Calculated properties

1. RuCaAsF (P4/nmm): r2SCAN C11 169 GPa, C12 77.5 GPa, C13 62.1 GPa, C33 103 GPa, C44 41.7 GPa, C66 75.7 GPa
2. NiCoZr4As2 (Pm): r2SCAN C44 104 GPa, C55 76.7 GPa, C66 94.8 GPa, C15 -10.9 GPa, C25 6.0 GPa, C35 -11.7 GPa